Compound & Space group & Method & Calculated direct band gap [eV] \\
\hline
NaSiB3 & R-3m, #166 & HSE06 & 3.56 \\